Computed values

1. α-cristobalite SiO2 (101) with silanol number αOH = 4.9 nm⁻² (single silanols), Ge atom (in F3Ge; bonded to 3 F, and to O of the surface) of reacted GeF4 (split into F3GeHO (with OH from the slab, with no bond to the surface) and F (on Si)), 0.61 nm⁻² coverage: HSE06 ΔSCF on r2SCAN+rVV10 geometries (remark: not checked against measurements; a 3p hole stands in for the 3d one; other products may be lower) Ge 3d5/2 binding energy shift relative to Ge bonded to 4 F in gas-phase GeF4 -1.84 eV
2. wurtzite aluminium nitride [P63mc], N-on-Al antisite (N_{Al}), charge -1, spin 1/2, about Cs symmetry, nucleus: Al with 4 N at 1.89 to 1.90 Å, 5.89 Å from the atom with the most spin, mean of 2 alike: HSE06 (remark: the isotropic part lacks core polarization) smallest-magnitude principal value of the ²⁷Al hyperfine tensor 2.19 MHz, intermediate-magnitude principal value of the ²⁷Al hyperfine tensor 2.26 MHz, largest-magnitude principal value of the ²⁷Al hyperfine tensor 2.92 MHz
3. gas-phase reaction CH2CHCHCCH2 → CH2CCHCCH + H2: r2SCAN-D4//PBE0-D3(BJ) (remark: the same calculation in ωB97M-V missed its lab check on main-group barriers) activation enthalpy ΔH‡ at 298 K, one step 329.0 kJ/mol
4. Y2O3(111) (bixbyite, hydroxylated, bridging OH: 3.1 nm⁻²): r2SCAN ΔSCF on r2SCAN+rVV10 geometries (remark: its lab check passed, but had no case like this) O 1s core ionization energy at an interior site around 4 Å deep (from the vacuum level, calibrated to one experimental peak) 532.89 eV
5. HfBr4/TiN(100) adsorption system with a bare substrate, intact molecule, surface coverage 0.86 nm^-2: r2SCAN+rVV10 (remark: this method missed its lab check) E_ads (negative for stable adsorption) -3.75 eV
6. amorphous InGaO_x (In/Ga = 1/1), In atom (bonded to 5 O; 3.96 Å from the defect) at interstitial H (charge -1; as a hydroxyl; nearest metals In at 2.4 Å, Ga at 2.5 Å, In at 2.5 Å, In at 2.7 Å and Ga at 3.0 Å): HSE06 on r2SCAN geometries (remark: such values missed their lab check, which had only other elements; a learned potential made the glass; metals trap two of the electrons, and in HSE06 such forms are almost never as stable as charge +1; includes a lasting rearrangement of the glass) ¹¹⁵In nuclear quadrupole coupling constant (C_Q) -373 MHz
7. adsorbed SiCl3N(C(CH3)(NCH(CH3)2))(CH(CH3)2) on NiSi(111) (Ni/Si termination): rev-vdW-DF2 (remark: a lower, chelated state may have been missed) ΔZPE_ads -0.04 eV, adsorbate net charge from Bader charge analysis -1.25 e, adsorbate-induced work function change, one adsorbate per 1.54 nm² -0.18 eV, maximum harmonic vibrational wavenumber of the adsorbate 3050 1/cm
8. neutral complex [Ni(HO2)2(H2O)4] in water, octahedral, triplet, ligand bound by 2 O, protonated at O ×2; ligand, in any protonation state: peroxide: B3LYP-D4/C-PCM with no outer waters O-H bond distance (most positive H) 0.971 Å, zero-point vibrational energy 346.8 kJ/mol, coordination number of the Ni center 6